{"formula": "Pd4In3", "sg": "#148", "xc": "PBEsol", "average volume per atom [Å³/atom]": 16.8}
{"formula": "Zr6GaSi", "sg": "#187", "xc": "PET-OMAD-S (machine-learned potential)", "average volume per atom [Å³/atom]": 19.6}
{"formula": "In3GaAs3P", "sg": "#123", "case": "(001) plane strained biaxially by +1.2%", "xc": "HSE06", "calculated band gap [eV]": 0.00}
{"formula": "C6H28N6S6Ge2", "sg": "P-1", "case": "on the lattice of C6H28N6S6Sn2", "xc": "mBEEF", "calculated band gap [eV]": 3.03}
{"formula": "MgYPd4SnPb", "sg": "#12", "case": "P = 5 GPa", "xc": "mBEEF", "average DOS within approximately ±0.4 eV of the Fermi level [states/eV per atom]": 0.391}
{"formula": "C12H4F4Cl2Se2", "sg": "#2", "xc": "DSH", "calculated band gap [eV]": 3.99}
{"formula": "Pt2Cu3Ga2", "sg": "R3m", "xc": "r2SCAN", "average DOS within approximately ±0.2 eV of the Fermi level [states/eV per atom]": 0.377}
{"formula": "K4OBr2", "sg": "#139", "case": "[110] axis strained uniaxially by +3%", "xc": "HSE06@PBE", "calculated minimum vertical band gap [eV]": 2.482}
{"formula": "MnCo2Ge", "sg": "Fm-3m", "xc": "r2SCAN", "remark": "doubtful: two programs disagree under PBEsol", "extinction coefficient at 589 nm": 1.401}
{"formula": "RbCN", "sg": "#59", "xc": "LDA", "bulk elastic modulus [GPa]": 20}
{"formula": "Mg4LaGa3", "sg": "#123", "xc": "PET-OMat-S (machine-learned potential)", "average volume per atom [Å³/atom]": 22.9}
{"formula": "W", "sg": "Pm-3n", "xc": "HSE06", "bulk elastic modulus [GPa]": 324, "expt.": "W (Im-3m): bulk modulus = 324 GPa"}
{"formula": "Cs2LiCrH6", "sg": "#164", "case": "spin polarization neglected", "xc": "r2SCAN", "energy relative to the FM-initialized state [meV per Cr atom]": 2887}
{"formula": "Pt5Ni2", "sg": "I4/mmm", "case": "+1.5% uniaxial strain along [110]", "xc": "HSE06", "remark": "doubtful: the cells may be in different spin or electronic states, so their differences needn't come from the stated change", "magnetic moment per atom [μB per atom]": 0.57}
{"formula": "Zn6S2Te3Se", "sg": "#1", "case": "P = 4 GPa", "xc": "r2SCAN", "hole effective mass mh* harmonically averaged over directions [m0]": 0.339}
{"formula": "double perovskite Sr2CoNbO6", "sg": "#225", "xc": "PBEsol", "Voigt–Reuss–Hill shear modulus [GPa]": 109.7, "Young's modulus E in the Hill approximation [GPa]": 275.7, "elastic stiffness c11 [GPa]": 356.4, "elastic stiffness c12 [GPa]": 105.4, "elastic stiffness c44 [GPa]": 100.2}